First-principles data

## Ba2TaO4 in I4/mmm
r²SCAN results
plasma frequency ωp: 3.4 eV
rms Fermi velocity: 0.50 ×10⁶ m/s
spin-summed density of states at the Fermi energy: 0.28 per eV per atom
electron-phonon coupling parameter λep: 0.37
electron-phonon coupling parameter for transport: 0.40
phonon energy at which the cumulative transport electron-phonon coupling reaches half its total: 29 meV

## Ta4NbRh in Cmmm
PBEsol+SOC results
plasma frequency along the a axis: 5.4 eV
plasma energy ħω_p in the b direction: 3.8 eV
Drude plasma energy ħω_p in the c direction: 5.2 eV

## ScPd in Pm-3m
r²SCAN results
plasma frequency ωp: 6.8 eV
rms Fermi velocity: 0.72 ×10⁶ m/s
spin-summed density of states at the Fermi energy: 0.60 per eV per atom
electron-phonon coupling parameter λep: 0.35
electron-phonon coupling parameter for transport: 0.45
phonon energy at which the cumulative transport electron-phonon coupling reaches half its total: 8.4 meV

## SmAuSb2 in P4/nmm
r²SCAN results
plasma frequency ωp: 4.9 eV
rms Fermi velocity: 0.79 ×10⁶ m/s
spin-summed density of states at the Fermi energy: 0.37 per eV per atom
electron-phonon coupling parameter λep: 0.50
electron-phonon coupling parameter for transport: 0.60
phonon energy at which the cumulative transport electron-phonon coupling reaches half its total: 12 meV

## ZrTaN in P4/nmm
PBEsol+SOC results
plasma frequency ωp: 5.1 eV
rms Fermi velocity: 0.53 ×10⁶ m/s
logarithmic average phonon frequency ω_log: 21 meV
root-mean-square phonon energy ħω_2 weighted by electron–phonon coupling: 33 meV
electron-phonon coupling constant λ times mean square phonon energy: 520 meV²
energy below which phonons contribute 50% of the EPC constant λ: 20 meV

## Sc5Ge3 in P63/mcm
r²SCAN results
plasma frequency along the a axis: 1.7 eV
Drude plasma energy ħω_p in the c direction: 1.7 eV

## TiPd5Ge in P4/mmm
r²SCAN results
plasma frequency ωp: 2.7 eV
rms Fermi velocity: 0.37 ×10⁶ m/s
spin-summed density of states at the Fermi energy: 0.31 per eV per atom
electron-phonon coupling parameter λep: 0.13
electron-phonon coupling parameter for transport: 0.16
phonon energy at which the cumulative transport electron-phonon coupling reaches half its total: 18 meV

## Sr2Pd2Al in Fdd2
r²SCAN results
plasma frequency along the a axis: 2.4 eV
plasma energy ħω_p in the b direction: 2.9 eV
Drude plasma energy ħω_p in the c direction: 2.0 eV

## SrNiSi3 in I4mm
r²SCAN results
plasma frequency ωp: 4.9 eV
rms Fermi velocity: 0.70 ×10⁶ m/s
logarithmic average phonon frequency ω_log: 24 meV
root-mean-square phonon energy ħω_2 weighted by electron–phonon coupling: 28 meV
electron-phonon coupling constant λ times mean square phonon energy: 350 meV²
energy below which phonons contribute 50% of the EPC constant λ: 24 meV

## SrNi2Si in Pmmn
r²SCAN results
plasma frequency ωp: 4.1 eV
rms Fermi velocity: 0.59 ×10⁶ m/s
logarithmic average phonon frequency ω_log: 19 meV
root-mean-square phonon energy ħω_2 weighted by electron–phonon coupling: 24 meV
electron-phonon coupling constant λ times mean square phonon energy: 95 meV²
energy below which phonons contribute 50% of the EPC constant λ: 20 meV

## Ta4Nb4Ru in I4/mmm
r²SCAN results
plasma frequency along the a axis: 4.8 eV
Drude plasma energy ħω_p in the c direction: 7.1 eV

## LaPdSb2 in P4/nmm
PBEsol+SOC results
plasma frequency along the a axis: 4.0 eV
Drude plasma energy ħω_p in the c direction: 2.2 eV

## TiW7 in P4/mmm
PBEsol+SOC results
plasma frequency along the a axis: 5.8 eV
Drude plasma energy ħω_p in the c direction: 6.1 eV

## La2Ru3RhGe4 in P-4m2
r²SCAN results
plasma frequency ωp: 3.7 eV
rms Fermi velocity: 0.49 ×10⁶ m/s
logarithmic average phonon frequency ω_log: 15 meV
root-mean-square phonon energy ħω_2 weighted by electron–phonon coupling: 18 meV
electron-phonon coupling constant λ times mean square phonon energy: 94 meV²
energy below which phonons contribute 50% of the EPC constant λ: 14 meV

## ordered W0.75Mo0.25 in P4/mmm
PBEsol+SOC results
plasma frequency ωp: 7.2 eV
rms Fermi velocity: 0.83 ×10⁶ m/s
logarithmic average phonon frequency ω_log: 20 meV
root-mean-square phonon energy ħω_2 weighted by electron–phonon coupling: 22 meV
electron-phonon coupling constant λ times mean square phonon energy: 140 meV²
energy below which phonons contribute 50% of the EPC constant λ: 21 meV

## MgGa in I41/a
r²SCAN results
plasma frequency ωp: 5.0 eV
rms Fermi velocity: 0.79 ×10⁶ m/s
logarithmic average phonon frequency ω_log: 12 meV
root-mean-square phonon energy ħω_2 weighted by electron–phonon coupling: 17 meV
electron-phonon coupling constant λ times mean square phonon energy: 150 meV²
energy below which phonons contribute 50% of the EPC constant λ: 12 meV

## Cu3Au-type PdCu3
r²SCAN results
plasma frequency ωp: 7.2 eV
rms Fermi velocity: 0.80 ×10⁶ m/s
spin-summed density of states at the Fermi energy: 0.39 per eV per atom
electron-phonon coupling parameter λep: 0.13
electron-phonon coupling parameter for transport: 0.13
phonon energy at which the cumulative transport electron-phonon coupling reaches half its total: 18 meV

## Sn2Se3 in P-3m1
PBEsol+SOC results
plasma frequency ωp: 3.4 eV
rms Fermi velocity: 0.56 ×10⁶ m/s
logarithmic average phonon frequency ω_log: 8.7 meV
root-mean-square phonon energy ħω_2 weighted by electron–phonon coupling: 11 meV
electron-phonon coupling constant λ times mean square phonon energy: 86 meV²
energy below which phonons contribute 50% of the EPC constant λ: 8.5 meV

## Sc2Ni3Si in P63/mmc
r²SCAN results
plasma frequency along the a axis: 2.4 eV
Drude plasma energy ħω_p in the c direction: 4.2 eV

## Mg2Si in Pnma
r²SCAN results
plasma frequency along the a axis: 2.4 eV
plasma energy ħω_p in the b direction: 2.3 eV
Drude plasma energy ħω_p in the c direction: 1.8 eV

## LaRhGe2 in Cmcm
r²SCAN results
plasma frequency along the a axis: 5.1 eV
plasma energy ħω_p in the b direction: 2.6 eV
Drude plasma energy ħω_p in the c direction: 5.6 eV

## Y2NiCu in Amm2
r²SCAN results
plasma frequency ωp: 4.0 eV
rms Fermi velocity: 0.46 ×10⁶ m/s
spin-summed density of states at the Fermi energy: 0.59 per eV per atom
electron-phonon coupling parameter λep: 0.32
electron-phonon coupling parameter for transport: 0.32
phonon energy at which the cumulative transport electron-phonon coupling reaches half its total: 14 meV

## Pd5TlP in P4/mmm
r²SCAN results
plasma frequency ωp: 3.3 eV
rms Fermi velocity: 0.68 ×10⁶ m/s
spin-summed density of states at the Fermi energy: 0.14 per eV per atom
electron-phonon coupling parameter λep: 0.13
electron-phonon coupling parameter for transport: 0.13
phonon energy at which the cumulative transport electron-phonon coupling reaches half its total: 12 meV

## LaSn2 in Cmmm
PBEsol+SOC results
plasma frequency ωp: 4.1 eV
rms Fermi velocity: 0.57 ×10⁶ m/s
spin-summed density of states at the Fermi energy: 0.55 per eV per atom
electron-phonon coupling parameter λep: 0.53
electron-phonon coupling parameter for transport: 0.55
phonon energy at which the cumulative transport electron-phonon coupling reaches half its total: 8.9 meV